Simulation summary

NaLaRu₂O₆ (P4/mmm) (cell parameters taken from NaLaSn₂O₆) was studied in optB88-vdW, where its DOS within ~0.2 eV of EF equals 0.539 states/eV per atom, its spin polarization near the Fermi level equals -1.45 % and its largest single-site spin moment (m_max) equals 1.123 μB.

Within SevenNet-0 (machine-learned potential), thortveitite-type Mg₂As₂O₇ (-2% equibiaxial strain in (001)) is found to have an E_strain of 4.417 meV atom⁻¹ and an average in-plane stress (σxx + σyy)/2 (tensile > 0) of -2.962 GPa.

BiFeO₃ (R3m) (at 12 GPa) was studied in PBEsol (remark: doubtful), where its net magnetic moment μ equals 0.50 μ_B/atom. As measured, BiFeO3 (perovskite) has a saturation moment per atom of 0.01 μB (in a saturating field, 5 K, weak ferromagnetism of canted antiferromagnet, epitaxial film, SQUID magnetometry).

Within PBEsol, GaAlBN₃ (P3m1) (at 2.5 GPa) is found to have an electron effective mass m* of 0.40 m_e.

Within r²SCAN, YCoNi₄ (Cmmm) is found to have a DOS within ~0.2 eV of EF of 0.687 states/eV per atom, a spin polarization near the Fermi level of -56.05 % and a largest single-site spin moment (m_max) of 1.822 μB.

Within PBEsol, CoPd (Pm3̄m) (cell parameters taken from CoFe) (remark: doubtful) is found to have a mean carrier speed at the Fermi energy of 2.691 10⁵ m/s and a spin polarization near the Fermi level of -76.99 %.

Ca₃P₄ (Fdd2) was studied in PBE (remark: doubtful), where its electron effective mass m* equals 0.43 m_e.

CuMnP (P6̄2m) was studied in r²SCAN, where its net magnetic moment μ equals 0.91 μ_B/atom.

TaNbP₂ (P6̄) was studied in PBEsol, where its lowest zone-centre optic mode frequency (negative when imaginary) equals 30.13 cm-1.

MnFe₅ (P3̄m1) (+1.5% equibiaxial strain in (0001)) was studied in LDA, where its DOS within ~0.2 eV of EF equals 1.248 states/eV per atom, its spin polarization near the Fermi level equals 48.41 % and its largest single-site spin moment (m_max) equals 2.069 μB.

Cr₃Ir₂₀C₆ (Fm3̄m) was studied in PBE, where its ΔEf equals 0.58 eV/atom.

Within PBEsol, Hf₂Ta₃N₅ (R3̄m) is found to have a mean atomic volume of 10.8 A^3/atom.